compound	space group	system	method	result
barium pyrosulfate (BaS$_{2}$O$_{7}$)	P-1, No. 2	-	r2SCAN meta-GGA	highest phonon frequency ω$_{max}$ 1352 1/cm; ω$_{LO}$,max at Γ 1347 1/cm
niobium oxyphosphate (NbO(PO$_{4}$))	P4/n, No. 85	temp. 300 K	r2SCAN meta-GGA	wavenumber below which vibrational modes carry 50% of the heat current 92 1/cm; wavenumber below which vibrational modes carry 90% of the heat current 348 1/cm
magnesium metagermanate (MgGeO$_{3}$)	P2$_{1}$/m, No. 11	temp. 300 K	r²SCAN+rVV10	3rd-order/2nd-order force ratio in percent for thermal displacements with classical statistics 15; four-phonon share of heat-carrying phonon scattering in per cent 6; percent of lattice heat conduction due to interband phonon tunneling 2
RuZrTe	F-43m, No. 216	-	HSE06 hybrid DFT	electronic contribution to the dielectric constant 14.5; optical index n 3.80; birefringence magnitude 0.000; optical reflectivity at photon energies below E$_{g}$ 0.341; high-frequency polarizability α$_{∞}$ 12.2 Å³ per formula unit